Calculated properties

At the PBEsol on r²SCAN geometries level, a lattice Te atom given an initial recoil energy in antimony(III) telluride (Sb2Te3) (tetradymite structure, primary knock-on with 3 Sb bonds, 140 atoms at 0 K, r2SCAN+rVV10 cell, initial momentum along [0.68 -1 0.32 0.05], 28° from the nearest bonded neighbour, 1.2 Å impact parameter on the Te atom 4.1 Å ahead, recoil energy 18.8 eV, single run) (remark: not checked against measurements) shows a trajectory's peak potential energy above that of the defect-free crystal of 10.59 eV. According to r²SCAN+rVV10, the reaction O-H* + Ta(NMe2)5 → O-Ta(NMe2)4* + HNMe2 (first ligand exchange) on hydroxylated monoclinic ZrO2(-111), with 4.5 bridging OH per nm² (1.33 nm² supercell) has a TS bond length of the new H-N bond of 1.59 angstrom, a TS bond length of the new Ta-O bond of 2.17 angstrom, a TS bond length of the scissile O-H bond of 1.05 angstrom and a TS bond length of the scissile Ta-N bond of 2.22 angstrom. According to HSE06, As_i in stibnite antimony sulfide (space group Pnma) has a dNN(As–S) at q = +5 of 2.15 angstrom, a dNN(As–S) at q = +3 of 2.18 angstrom, a dNN(As–S) at q = +1 of 2.22 angstrom, a dNN(As–S) at q = -1 of 2.18 angstrom and a dNN(As–S) at q = -3 of 2.26 angstrom. According to r²SCAN+rVV10, the band of the Ge-H stretch of GeH bonded to Ge and two Si (one mode per cell) at the reacting site after the step O-H* + MoO2Cl2 → O-MoO2Cl* + HCl on Si0.5Ge0.5(100) surface with OH on the dimer Si and H on the dimer Ge, in a zigzag pattern along each row (cell area 1.2 nm²) (remark: one random arrangement of the alloy; the product may have lower forms) has an average length of the stretching bonds of 1.536 angstrom and a Cartesian spring constant between the bonded atoms along the internuclear axis of 15.3 eV/Å². At the r²SCAN molecular dynamics level, the recoil ejection of MgCl from the surface of initially clean MgO(100) in which O is replaced by 2 Cl, 5.7 per square nanometre (kick along the outward normal to the group MgCl as a whole with ligands that it shared with its neighbours, which has 5 Mg-Cl and 1 Cl-Mg bonds to the surface and whose Mg lies 1.42 Å below the highest atom, 1.41 nm² cell at 0 K, one trajectory after a recoil of 7.92 eV, the departing fragment being the kicked atoms with any ligands that hung on them, less any that have broken away) shows a Δz of the departing fragment at 10.16 fs of 0.51 angstrom, a Δz of the departing fragment at 21.25 fs of 1.05 angstrom, a Δz of the departing fragment at 32.84 fs of 1.57 angstrom, a Δz of the departing fragment at 43.04 fs of 2.01 angstrom, a Δz of the departing fragment at 56.55 fs of 2.54 angstrom and a Δz of the departing fragment at 70.92 fs of 3.03 angstrom. At the harmonic transition-state theory on r²SCAN+rVV10//rev-vdW-DF2 level, the reaction NH3* → NH2* + H* on Ru(10-15) precovered with 0.6 cymene per nm² (1.69 nm² cell, cymene: p-cymene) (remark: the same calculation in rev-vdW-DF2 missed its lab check on clean surfaces' barriers; the barrier may be too high, as the path starts above the reactants' lowest state; the search may have missed a lower arrangement of the layer) shows a log10(kf/s⁻¹) at 200 °C of 4.5, a log10(kf/s⁻¹) at 300 °C of 5.9, a log10(kf/s⁻¹) at 400 °C of 6.9 and a log10 kb (s⁻¹ per site, unit coverages) at 300 °C of -2.2. At the r²SCAN on HSE06 geometries level, Ga_P in 3C-gallium(III) phosphide (charge 0, spin 1, about C3v symmetry, nucleus: Ga with 4 Ga at 2.35 to 2.50 Å, part of the defect and with the most spin) (remark: the ground state is unsure) shows a Voronoi atomic spin population ρ of 0.514 electrons. At the HSE06-D3(BJ)//r²SCAN+rVV10 level, the etch step (*Ge)2GeBr2 + HBr(g) → (*Ge)GeBr3 + *GeH (HBr breaking the Ge-Ge back bond; once the site has reacted with 1 HBr) on Ge(111), with one Br on each top Ge atom (1.25 nm² cell) (remark: includes the strain of a crowded layer; its k-points omit Γ, so the gap may be too wide) shows a calculated band gap of the thin slab before the reaction step, including surface states of 1.69 eV, a slab HOMO energy vs. vacuum before the reaction step of -6.08 eV and an E_LUMO (slab, before reaction, vs. vacuum) of -4.39 eV. According to ωB97M-V//ωB97X-D3(BJ), gaseous MnCp(CO)2(OH2) (name: aquadicarbonyl(cyclopentadienyl)manganese) has a Mn 3d contribution to the orbital from which the electron is removed in vertical ionisation of 78 %, a C 2p contribution to the orbital from which the electron is removed in vertical ionisation of 14 %, an O 2p contribution to the orbital from which the electron is removed in vertical ionisation of 6 % and a root-mean-square radius of the orbital emptied on vertical ionisation of 1.3 angstrom. At the RPBE//rev-vdW-DF2 level, the surface reaction TaBr5* + H* ⟶ TaBr4* + HBr* over Al-terminated Al3Ta(110) with 17.2 nm⁻² of preadsorbed H (surface cell area 1.4 nm²) (remark: the barrier may be too high, as the path starts above the reactants' lowest state; the layer rearranges into a higher form than its reference, and a lower one may exist; close to its periodic image, so may depend on the cell's size; the search may have missed a lower arrangement of the layer; may include a further rebuilding of the surface; the path's real top is probably higher; only an estimate, as no saddle converged; the clean surface's value is doubtful) shows a transition-state destabilisation relative to the clean surface, both energies referenced to the gas (positive = less stable) of 4.20 eV. According to harmonic transition-state theory on RPBE//rev-vdW-DF2, the reaction AlCpCl2* → AlCl2* + (Cp)* on Al-terminated NiAl(100) has a log10 kb (s⁻¹ per site, unit coverages) at 300 °C of 6.7 and a log10 of the reaction probability per gas-surface collision at 300 °C of 0.0. At the PBEsol on r²SCAN geometries level, one impact of a neutral 50 eV Ar atom on clean Si(100)-p(2×2) with buckled dimers (normal incidence, b = 1.31 Å and 0.90 Å to Si atoms at 0.7 Å and 1.4 Å below the top respectively, Ts = 0 K, taken at maximum projectile force) (remark: not checked against measurements; one trajectory, not a mean) shows a potential energy relative to the slab at rest and the projectile at infinity of 18.80 eV.